Calculated properties

crystal  method  remark  ratio of maximum to minimum directional lattice thermal conductivity at room temperature from the Boltzmann transport equation with the r2SCAN functional  minimum principal component of κ_ph(300 K) from the BTE at the r²SCAN level [W m-1 K-1]  isotropically averaged lattice contribution to the thermal conductivity at room temperature (vdW-corrected r2SCAN) [W m-1 K-1]  experimental value
zinc-blende manganese telluride  Boltzmann equation in r2SCAN+rVV10  without scattering by spins  1.00  9.37  9.37  MnTe (P63/mmc): thermal conductivity 0.013 W/(cm K) (298 K, stoichiometric)